{"compound": "initially bare Si0.5Ge0.5(100), with buckled dimers (p(2×2)), after adsorbing 4.9 HCl per nm²", "system": "1.23 nm² cell", "method": "r²SCAN+rVV10", "remark": "a rebuilt layer, which a real surface needn't reach; one random arrangement of the alloy", "pre-modification mean Bader charge of surface Si that becomes bonded to 1 added H [e]": 0.07, "q_Si from Bader analysis, averaged over surface Si with 1 bonded added H, after modification [e]": 0.82, "avg. length of intact Si–Ge/Si–Si back bonds, before modification, surface Si binding 1 added H [Å]": 2.375, "mean back-bond length after the modification step for surface silicon bearing 1 added H (intact bonds to germanium and silicon only) [Å]": 2.375}
{"compound": "zinc-blende CdTe", "system": "H interstitial next to a H interstitial, lowest formation energy configuration for each q", "method": "DD-r²SCAN", "remark": "not checked against measurements", "relaxation volume ΔV_rel of the 0 charge state [Å3]": 5.6, "minimum dE_f/dε over defect orientations for biaxial tensile strain in the (001) plane, charge state 0 [meV/%]": -15, "upper bound over defect orientations of the formation energy change per unit tensile biaxial strain in the (001) plane, defect charge 0 [meV/%]": -7, "dE_f/dε for uniaxial stress ∥ [110] (ε > 0 in tension, q = 0, min. over orientations) [meV/%]": -8, "rate of change of the formation energy with uniaxial-stress tensile strain along [110], q = 0, highest value over orientations [meV/%]": -3}
{"compound": "one Ni atom replacing one Si atom 4.2 Å under the Si-terminated (10-12) face of TaSi2", "method": "rev-vdW-DF2", "remark": "this method missed its lab check on pure metals", "substitution energy relative to bulk Si and ferromagnetic bulk Ni [eV]": 1.01}
{"compound": "amorphous oxide with a metal composition of In:Ga:Zn = 1:3:2", "system": "O atom (bonded to 1 In and 2 Ga; 3.95 Å from the defect) at an O vacancy holding two H (charge 0; as two H on metals; the missing O was bonded to 2 In and 1 Ga; nearest metals In at 1.8 Å, Ga at 1.8 Å, In at 2.3 Å, Ga at 3.1 Å and Ga at 3.2 Å)", "method": "r2SCAN", "remark": "not checked against measurements; a learned potential made the glass; with the core hole its sign may differ", "initial-state oxygen 1s core-electron binding energy minus its mean value in the film without defects [eV]": 0.06, "ΔEB(O 1s, initial state) with respect to the same site in the defect-free cell [eV]": 0.04}
{"compound": "the gas-phase dissociation CHFClBr⁺ → CFClBr + H⁺", "method": "ωB97M-V//ωB97X-D3(BJ)", "remark": "not checked against measurements", "E_diss at 0 K [eV]": 6.89}
{"compound": "amorphous In-Ga-O with In:Ga = 1:5", "system": "O vacancy holding one H (charge 0; with one electron trapped on metals)", "method": "HSE06 on r²SCAN geometries", "remark": "not checked against measurements; a learned potential made the glass; such forms are almost never the stable ones; some sites may ionize in a larger cell; some sites aren't minima in HSE06", "σ of the entire EPR pattern (In, Ga and H hfs), avg. of 13 sites [mT]": 301.5, "narrowest overall EPR linewidth (standard deviation) from In, Ga and H hyperfine interactions across 13 sites [mT]": 116.4, "square root of the second central moment of the full In, Ga and H EPR hyperfine pattern, maximum over 13 sites [mT]": 696.3, "spread in overall ESR rms width from combined In, Ga and H hfs (1σ over 13 sites) [mT]": 199.5}
{"compound": "amorphous In-Ga-Zn oxide (In:Ga:Zn = 1:1:4)", "system": "In atom (neighbours O at 2.09, 2.13, 2.13, 2.14 and 2.18 Å; nearest metal Zn at 3.02 Å; 2.79 Å from the defect) at interstitial H (charge 0; as H on metal; nearest metals Zn at 1.7 Å, In at 2.0 Å, Zn at 2.7 Å, In at 2.8 Å and Zn at 3.2 Å)", "method": "LAK on r²SCAN geometries", "remark": "a learned potential made the glass; the structure isn't a minimum in HSE06; this form is never the stable one in HSE06", "l = 0 component of the spin population in the atom's PAW augmentation sphere [electrons]": -0.002, "p component of the local spin magnetization in the PAW sphere [electrons]": -0.002, "net spin of d character in the atom's projector augmented-wave sphere [electrons]": 0.000}
{"compound": "Al3Sc", "space_group": "Pm-3m, No. 221", "system": "Hf at the Al position, chemical potentials bounded by the elemental phases or spontaneous vacancy formation, competing compounds not considered", "method": "RPBE on r²SCAN geometries", "remark": "not checked against measurements", "dissolution energy of Hf from bulk Hf (Al-rich) [eV]": 1.09, "dissolution energy of Hf from bulk Hf (Sc-rich) [eV]": 0.51}
{"compound": "H-covered Si(001)-2×1", "system": "band of the antisymmetric B-H stretch of BH2 bonded to two Ge (one mode per cell) at the reacting site after the step BH3(g) + H* → BH2* + H2(g) (at a surface Ge atom next to Ge), 2.4 nm² cell", "method": "r²SCAN+rVV10", "remark": "not checked against measurements; this method's intensities are noisy on Si and Ge, and weak ones by twofold or more; the product may have lower forms", "IIR per cell (E ⊥ surface) [km/mol]": 0.0}
{"compound": "Pt single atom + V_Se(top) in free-standing InSe monolayer", "system": "adatom arriving from the upper side, at its relaxed position, 63-atom periodic layer", "method": "r²SCAN+rVV10", "highest occupied level relative to vacuum on the atom side [eV]": -6.21, "LUMO level, with the atom-side vacuum level as zero [eV]": -4.02}
{"compound": "gas-phase reaction GaCl2(NEt2) → GaCl2(NHEt) + C2H4", "method": "CCSD(T)//PBE0-D3(BJ)", "remark": "not checked against measurements", "ΔH_298K for the reaction [kJ/mol]": 74.3}
{"compound": "polar orthorhombic (Pca21) ZrO2 with Ce on 6.25% of the cation sites, with the dopants filling adjacent cation planes in turn, normal to the polar phase's c axis", "system": "stress-free, Zr30Ce2O64 cell, single domain, axis 1 the long one and 3 along the polarization as counted from fluorite", "method": "HSE06", "remark": "not checked against measurements", "piezoelectric charge coefficient (d33) [pm/V]": -1.8, "piezoelectric charge coefficient (d31) [pm/V]": -4.4, "piezoelectric charge coefficient (d32) [pm/V]": -2.6, "piezoelectric charge coefficient (d15) [pm/V]": -3.8, "piezoelectric charge coefficient (d24) [pm/V]": 7.5, "d33,f (clamped film, along c) [pm/V]": -3.82}
{"compound": "(22-41)[1-100] STGB in hcp Ti", "method": "r2SCAN", "remark": "r2SCAN puts another bulk phase lower; may depend on the cell's size", "distance from the centre of the largest interstitial void to the nearest atomic nucleus [Å]": 2.07}
{"compound": "threefold-coordinated Si atom with one dangling bond and three O neighbours, near the interface between SiO2 and Si0.75Ge0.25(001) strained to the Si lattice", "system": "3.6 Å into the amorphous SiO2 from interface 2, total charge 0, reaction: Si-Cl + H2O → Si-OH + HCl", "method": "HISS + transition-state theory with a kT/h prefactor", "remark": "one path at one site in one model; the reactants have a lower arrangement; not checked against measurements", "log10(k_forward [s⁻¹]), ZPE included, at 125 °C": -2.3, "log10(k_forward [s⁻¹]), ZPE included, at 400 °C": 4.1}
{"compound": "clean W(110) surface", "system": "reaction HfI4 → HfI3* + I* at a full inhibitor layer of (dimethylamino)trimethylsilane (bound by SiMe3(NMe2) → SiC5H14N* + ½ H2; 2.0 per nm²), 1.48 nm² supercell, gas pressure 10 Pa", "method": "transition-state theory on rev-vdW-DF2//r²SCAN+rVV10", "remark": "not checked against measurements; from a constrained structure, not a true saddle; the inhibitors move aside, over an unknown barrier; the rate leaves out the wait in a deeper state, so may be far too fast; the top may be a constrained point on the way into the layer; with estimated vibrations", "log10 k_fwd (k_fwd in s⁻¹, adsorbed reactant) at 250 °C": 11.3}
{"compound": "β-Si3N4", "system": "Pd at the Si position", "method": "DD-RSH-CAM", "lowest value of q among the stable charge states [e]": -4}
{"compound": "decomposition of surface-bound CCCH2O to surface-bound CCCHO and hydrogen adatom on Cu(111)", "method": "harmonic transition-state theory on rev-vdW-DF2", "remark": "this method missed its lab check on barriers", "log10 of the forward rate constant in s⁻¹ at 200 °C": 3.5, "log10 of the forward rate constant in s⁻¹ at 300 °C": 5.2, "log10 of the forward rate constant in s⁻¹ at 400 °C": 6.5, "log10 of the backward rate constant in site⁻¹ s⁻¹ at 300 °C and unit coverages": 5.0}
{"compound": "clean Mo(110) surface", "system": "tricarbonyl(cycloheptatriene)molybdenum adsorbed on a full inhibitor layer of bis(dimethylamino)dimethylsilane (bound by SiMe2(NMe2)2 → SiC6H17N2* + ½ H2; 2.0 per nm²), in-plane cell area 1.54 nm²", "method": "optB88-vdW//r²SCAN+rVV10", "remark": "not checked against measurements; it binds more strongly between the inhibitors", "ΔE_ads for the molecularly adsorbed state (negative = stable) [eV]": -0.84}
{"compound": "hydroxylated (-111) surface of monoclinic ZrO2, with 4.5 bridging OH groups per nm²", "system": "reaction O-H* + Ru(tmm)(CO)3 → O-Ru(CO)3(tmm·H)* (Ru(tmm)(CO)3 = tricarbonyl(trimethylenemethane)ruthenium) at a full inhibitor layer of acetylacetone (enol) (bound by Hacac + OH* → C5H7O2* + H2O; 3.0 per nm²), 1.33 nm² supercell, gas pressure 10 Pa", "method": "transition-state theory on r²SCAN+rVV10", "remark": "not checked against measurements; from a constrained structure, not a true saddle; the final products' energy is unknown; with estimated vibrations", "common logarithm of the net per-site reaction rate in s⁻¹ at 150 °C, competition from other reactions ignored": -36.0, "common logarithm of the net per-site reaction rate in s⁻¹ at 250 °C, competition from other reactions ignored": -29.2, "common logarithm of the net per-site reaction rate in s⁻¹ at 350 °C, competition from other reactions ignored": -24.6}
{"compound": "breaking of the Ge-Si bond in a cluster model of SiGe, Ge(SiH3)(OH)2-SiH3, on reaction with HF2⁻ in the aqueous phase", "system": "no further explicit waters, etchant at 1 mol/L, associative path", "method": "ωB97M-V/SMD//B3LYP-D4", "remark": "this method missed its lab check; with so few waters the separated reactants lie too high, so the etchant seems too reactive", "electronic energy of the reactant complex relative to the isolated reactants [kJ/mol]": -40.6, "electronic energy of the Ge–F bond-forming first transition state with respect to the separated reactants [kJ/mol]": 1.5, "electronic energy of INT1 (adduct) relative to the isolated reactants [kJ/mol]": -22.2, "ΔE(TS2, Ge–Si cleavage) relative to separated reactants [kJ/mol]": 78.8, "electronic energy of the second intermediate (bond cleaved, new group on the central atom) relative to the separated reactants [kJ/mol]": 75.9, "E_rel of TS3 (2 H transfers, electronic energy, zero at isolated reactants) [kJ/mol]": 83.8}
{"compound": "gas-phase reaction cyclo[C(CH3)CH2CH2CH2CH] → cyclo[C(CH3)CH2CH2CHCH] + H", "method": "a collision-limit estimate on CCSD(T)//PBE0-D3(BJ) with Lindemann falloff", "remark": "not checked against measurements", "log10 of the upper limit to the rate constant in s⁻¹ at 300 °C in 100 Pa of N2": -15.3}
{"compound": "Mo substituting for Si at the coincidence interface of tetragonal MoSi2(110) with bcc Ta(110)", "system": "most stable site, one antisite atom per 1.06 nm², matched at 3:7 surface cells, rotated by 24.7°, Ta strained by 1.4% and -3.1%", "method": "r2SCAN", "remark": "an idealized interface, with no sites tried inside the Ta", "nearest-neighbour Mo-Mo distance of the antisite atom [Å]": 2.57, "distance from the Mo antisite atom to the nearest Si atom [Å]": 2.58, "distance from the Mo antisite atom to the nearest Ta atom [Å]": 2.61, "net Bader charge of the antisite Mo [e]": 0.08, "Mo-antisite magnetic moment (Hirshfeld) [Bohr magnetons]": 0.00, "Voronoi atomic volume of the antisite Mo atom [Å3]": 14.9}
{"compound": "amorphous SiO2 with 4.1 OH/nm²", "system": "reaction O-H* + Ru(PhEt)(Et-chd) → O-Ru(PhEt)(Et-chd·H)* (Ru(PhEt)(Et-chd) = (1-ethyl-1,4-cyclohexadiene)(ethylbenzene)ruthenium), 1.45 nm² supercell, gas pressure 10 Pa", "method": "transition-state theory on ωB97M-V//r²SCAN+rVV10", "remark": "r2SCAN+rVV10 missed its lab check on sticking probabilities; a higher saddle may lie on the way; a lower path may exist; an approximate top, which may be no true saddle; one patch of a glass that a learned potential made; the adsorbed and transition states count from slightly different forms of the surface; the slab has a lower form", "Arrhenius activation energy at 250 °C, relative to the adsorbed state [eV]": 0.45, "log10 k_fwd (k_fwd in s⁻¹, adsorbed reactant) at 250 °C": 8.3, "log10 of the site-normalised forward rate (s⁻¹) at 250 °C, reverse step neglected": 4.1}
{"compound": "4-layer-thick WSe2 sheet with an AbA-BcB-CaC-AbA stacking arrangement", "system": "bottom-up stacking notation, uppercase anions, clamped-ion calculation in an external out-of-plane field D/ε0 (up is positive), top-minus-bottom vacuum potential difference with the external ramp removed", "method": "r²SCAN+rVV10", "remark": "not checked against measurements", "dipole potential step at E_ext = 2 V/nm [mV]": 4295.7}